Simulation summary

Crystal & System & Method & Remark & Result \\
\hline
Si (silicon) & complex formed by the Cr interstitial and a substitutional C atom, charge 0, spin 2, about Cs symmetry, nucleus: Si with 3 Si at 2.31 to 2.36 Å and 1 Cr at 2.39 Å, 2.39 Å from the atom with the most spin & r²SCAN on HSE06 geometries & - & net spin within the atom's Voronoi cell -0.084 electrons \\
pristine Mo(110) & reaction MoCl5 → MoCl4* + Cl* at a full inhibitor layer of pentanenitrile (bound by BuCN → C5H8N* + ½ H2; 2.6 per nm²), less one molecule per cell,, cell footprint 1.54 nm², gas pressure set to 10 Pa & transition-state theory on rev-vdW-DF2//r²SCAN+rVV10 & not checked against measurements; the product can fall back, so it assumes a further step that takes 1 s; with estimated vibrations & base-10 logarithm of the per-site net rate in s⁻¹ at 250 °C, assuming no competing reactions 1.4; base-10 logarithm of the per-site net rate in s⁻¹ at 400 °C, assuming no competing reactions 1.1; base-10 logarithm of the per-site net rate in s⁻¹ at 550 °C, assuming no competing reactions 0.9 \\
interstitial H near the SiO$_{2}$/Si(110) interface & 5.2 Å from interface 2 in a-SiO$_{2}$, bonded to 1 O for q = +1 and to 1 Si for q = -1 & DFT-HSE06 & one site in one model; one charge is only metastable; this method missed its lab check; includes rebonding & ΔQ = (Σ m$_{i}$ ΔR_i²)^½ between charge states +1 and -1 7.9 amu^½ Å \\
am-InGaZnO$_{4}$ & O atom (of those within 4 Å) whose 1s level changes most at an O vacancy (charge 0) & HSE06 ΔSCF on r²SCAN geometries & not checked against measurements; a learned potential made the glass; some sites may ionize in a larger cell; some sites include a lasting rearrangement of the glass & O 1s ⟨ΔE$_{b}$⟩ over 64 sites (zero at the mean O binding energy of the film without defects) -0.09 eV; O 1s core-level shift (CLS) from the mean O 1s BE of the defect-free film, minimum across 64 sites -1.28 eV; maximum ΔE$_{B}$(O 1s) over 64 sites, referenced to the mean for O in the defect-free film 1.08 eV; 1σ width of the O 1s core-level shift (CLS) distribution for 64 sites 0.49 eV; O 1s core-level binding energy shift relative to the O average in the defect-free film, averaged over the 3 sites bonded to 2 Ga and 1 Zn 0.45 eV; O 1s core-level binding energy shift relative to the O average in the defect-free film, averaged over the 6 sites bonded to 1 Ga and 2 Zn -0.41 eV \\